First-principles data

AgGa2S3I [Cm] by PBEsol → volume 24.1 Å3/atom